First-principles data

PBEsol run on oxygen at the coincidence-lattice interface of copper (111) with the titanium-terminated (111) face of TiN, one solute atom per 0.66 nm², matched at 4:3 surface cells, rotated by 30°, TiN strained by -2.4% and -2.4% (remark: the same calculation in r2SCAN missed its lab check; an idealized interface, with no sites tried inside the TiN; the conductor would break within itself first) finished: Rice-Wang change in the work of separation per solute atom (negative if embrittling) (solute on the Cu fracture surface) = 1.05 eV
B2GP-PLYP-D3(BJ)//ωB97X-D3(BJ) run on the gas-phase dissociative ionization e⁻ + AgCl(NH3) → Ag(NH3) + Cl⁺ + 2 e⁻ (remark: not checked against measurements) finished: thermochemical threshold energy at 0 K = 17.04 eV
r2SCAN ΔSCF on r2SCAN+rVV10 geometries run on bare (0001)-oriented cobalt surface, F atom (in F4S; bonded to S, and to Co of the surface) of reacted SF6 (split into F4S (on Co) and 2 × F (on Co)), coverage 1.19 per nm² (remark: not checked against measurements; other products may be lower) finished: core-level F 1s binding-energy shift (relative to F bonded to S in gaseous SF6, after adding the adsorbate-free surface's work function) = -5.32 eV, initial-state part of the F 1s shift (relative to F bonded to S in gaseous SF6, after adding the adsorbate-free surface's work function) = -1.52 eV, final-state (screening) part of the F 1s shift (relative to F bonded to S in gaseous SF6, after adding the adsorbate-free surface's work function) = -3.80 eV
scalar-relativistic CCSD(T) run on an isolated pair of neutral O and Re atoms, lowest electronic state found, relative to the separate atoms (remark: not checked against measurements; lacks spin-orbit coupling, which matters here) finished: interaction energy (0.8 Å apart) = 145.1 eV, interaction energy (0.9 Å apart) = 80.88 eV, interaction energy (1 Å apart) = 44.57 eV, interaction energy (1.1 Å apart) = 22.73 eV, interaction energy (1.2 Å apart) = 9.674 eV, interaction energy (1.3 Å apart) = 2.012 eV
PBEsol run on perovskite-structured BaTiO3, (001) film at -2% biaxial strain, space group P4mm, pseudocubic axes a ≤ b (remark: not checked against measurements) finished: mean polar displacement of Ti along a = 0.000 Å, mean polar displacement of Ti along b = 0.000 Å, mean polar displacement of Ti along c = 0.192 Å
ωB97M-V//PBE0-D3(BJ) run on gas-phase reaction NH2Cl → NHCl + H (remark: not checked against measurements) finished: bond dissociation enthalpy at 298 K = 384.0 kJ/mol, Gibbs energy of reaction at 298 K and 1 bar = 350 kJ/mol, Gibbs energy of reaction at 500 K and 1 bar = 325 kJ/mol, Gibbs energy of reaction at 700 K and 1 bar = 300 kJ/mol
optB88-vdW on rev-vdW-DF2 geometries run on α-cristobalite SiO2(101) with 4.9 Q³ silanols per nm², ordered monolayer of the aminosilane C8H21NSi (O-H* + R-SiMe2(NMe2) → O-SiMe2R* + HNMe2, R = butyl), 2.45 molecules per nm², 2 per cell (remark: this kind of calculation missed its lab check; such changes were mostly too negative) finished: change in work function on coating (the step in the vacuum level, with no band bending) = -0.75 eV
HSE06 on r2SCAN geometries run on amorphous In-Ga-Zn oxide (In:Ga:Zn = 2:2:1), Ga atom (bonded to 5 O; 3.82 Å from the defect) at interstitial H (charge -1; as H on metal; nearest metals Zn at 1.6 Å, In at 1.9 Å, In at 3.0 Å, Zn at 3.3 Å and Zn at 3.3 Å) (remark: such values missed their lab check; a learned potential made the glass; usually not the lowest form at this charge; includes a lasting rearrangement of the glass) finished: quadrupole coupling C_Q of ⁷¹Ga = -10.1 MHz
r2SCAN run on excess Na atom in non-crystalline CaMgSi2O6, charge +1, mean over cells (remark: a learned potential made the glass) finished: Bader charge of Na (at the transition state of migration) = 0.86 e, net spin moment (at the transition state of migration) = 0 μB, distance from Na to its nearest atom (at the transition state of migration) = 2.18 Å, strain energy of the glass (at the transition state of migration) = 1.22 eV
r2SCAN run on amorphous In-Zn oxide (In:Zn = 5:1), O atom (bonded to 3 In and 1 Zn at 1.99 to 2.27 Å), defect-free, quenched sample 2 (remark: such values missed their lab check; a learned potential made the glass) finished: quadrupole coupling C_Q of ¹⁷O = 2.21 MHz, field-gradient asymmetry η = 0.14
LC-ωPBE-D3(BJ)/SMD//B3LYP-D4 run on aqueous reaction [PH(O)2(OCH2CH3)]⁻ + H2O → CH3CH2OH + [PH(O)2(OH)]⁻, undissociated molecules at 1 mol/L in pure water, no explicit solvent (remark: checked against only a few measurements) finished: Gibbs energy of reaction at 25 °C = -3.6 kJ/mol
PBEsol + non-self-consistent spin-orbit coupling on rescaled r2SCAN geometries run on Ta (Im-3m) (remark: not checked against measurements) finished: bulk ballistic conductance per area at 300 K (along [110]) = 1.80 ×10¹⁵ S/m²
r2SCAN-D4//ωB97X-D3(BJ) run on gas-phase dissociative electron attachment e⁻ + MoCp(CO)2 → MoCp(CO)⁻ + CO (remark: not checked against measurements; a ground state's spin is unsure) finished: thermochemical threshold energy at 0 K = 1.47 eV
harmonic transition-state theory on r2SCAN+rVV10//rev-vdW-DF2 run on reaction CN* → C* + N* on Si-terminated CoSi2(111) precovered with 16.1 Si per nm², 1.12 nm² cell (remark: the same calculation in rev-vdW-DF2 missed its lab check on clean surfaces' barriers; the saddle has no imaginary mode on a rigid slab; the surface itself rearranges) finished: log10 of the forward rate constant in s⁻¹ (200 °C) = -9.5, log10 of the forward rate constant in s⁻¹ (300 °C) = -5.9, log10 of the forward rate constant in s⁻¹ (400 °C) = -3.3
r2SCAN-D4//ωB97X-D3(BJ) run on the gas-phase dissociative electron attachment e⁻ + GeMe2F → GeMeF⁻ + CH3 (remark: not checked against measurements) finished: thermochemical threshold energy at 0 K = 0.87 eV
DD-RSH-CAM run on zinc-blende Ge0.5Si0.5 (F-43m), sodium-on-germanium substitution (Na_Ge) (remark: not converged with the cell's size) finished: transition level above valence band (-1/-2) = 0.71 eV, transition level below conduction band (-1/-2) = 0.30 eV
r2SCAN ΔSCF run on a-In-Ga-O (cation ratio In:Ga = 1:5), In atom (with a share of the trapped electrons; neighbours O at 2.18, 2.18, 2.45 and 2.53 Å; nearest metal Ga at 2.67 Å; 3.57 Å from the defect) at interstitial H (charge -1; as a hydroxyl; nearest metals Ga at 2.5 Å, Ga at 2.5 Å, Ga at 2.7 Å, Ga at 3.0 Å and Ga at 3.1 Å) (remark: not checked against measurements; a learned potential made the glass; metals trap two of the electrons, and in HSE06 such forms are almost never as stable as charge +1; includes a lasting rearrangement of the glass; without the cell's charged background, about 0.2 eV higher per unit of positive charge) finished: core-level In 3d binding-energy shift (relative to its element's mean in the defect-free film) = -0.54 eV
detailed balance with unit sticking on rev-vdW-DF2 run on cyclo[CH2CH2CH2CH2CH2] adsorbed on Si-terminated NiSi2(111) (remark: this method missed its lab check on binding energies) finished: log10 of the desorption rate constant in s⁻¹ (200 °C) = 12.0, log10 of the desorption rate constant in s⁻¹ (300 °C) = 12.6, log10 of the desorption rate constant in s⁻¹ (400 °C) = 13.0
ωB97M-V/SMD//B3LYP-D4 run on first transition state in the aqueous oxidation of the Si-Si bond of Si(OH)F2-SiH3 (a cluster model of silicon) by H2O2, 3 further explicit waters, etchant at 1 mol/L, multistep oxidation; at this point: Si-O forms and H transfer finished: Si-Si Wiberg bond order (bond to the leaving group) = 0.89, intrinsic atomic orbital charge on the central Si = 1.60 e, intrinsic atomic orbital charge on the leaving Si = 0.29 e, Si-O Wiberg bond order (forming bond) = 0.41
PBEsol on rescaled r2SCAN geometries (VASP) run on SiC (P63mc), substitutional S on the C site at the (5,3) triple Shockley stacking fault on the (0001) plane, 4H polytype, Zhdanov numbers counted towards the Si face, charge 0 (remark: not checked against measurements; the charge may not stay on the guest; a lower structure may be missing) finished: segregation energy (on the site nearest the fault plane, negative if bound, from the bulk's hexagonal site) = -0.719 eV, segregation energy (on the lowest site near the fault, negative if bound, from the bulk's hexagonal site) = -1.117 eV
ωB97M-V//r2SCAN+rVV10 run on non-crystalline HfO2 with 6.7 surface OH groups per square nanometer, reaction OH* + Hthd → thd* + H2O (Hthd = 2,2,6,6-tetramethyl-3,5-heptanedione (enol)), 2.39 nm² cell (remark: not checked against measurements; one patch of a glass that a learned potential made) finished: reaction energy (from the separated reactants to the adsorbed products) = -1.61 eV
HISS run on silicon on the indium site with added hydrogen near the interface of a-Al2O3 on a-In3GaZn2O8, 2.3 Å into the amorphous In3GaZn2O8 from interface 1 (remark: one site in one model; shallow levels aren't counted; includes a wider rearrangement of the stack) finished: stable charge across the gap of amorphous In3GaZn2O8 = 2 e
LC-ωPBE-D3(BJ)/SMD//B3LYP-D4 run on the aqueous cleavage of the Si-C bond of Si(OH)3-CH(SiH3)2 (a cluster model of SiC or SiCO) by HF, 3 further explicit waters, etchant at 1 mol/L, associative path (remark: this method missed its lab check; the change with temperature is unreliable) finished: log10 of the Eyring rate per bond in s⁻¹ (80 °C, 1 mol/L of etchant) = -10.5
B3LYP-D4/C-PCM run on the second intermediate in the aqueous cleavage of the Ti-O bond of Ti(OH)2F-OTi(OH)3 (a cluster model of TiO2) by HF with H3O⁺, 3 further explicit waters, etchant at 1 mol/L, its parts already together, a path on which the metal first binds the new group; at this point: with the bond whole and a new group other than water on the metal finished: Ti-O distance (bond to the leaving group) = 2.075 Å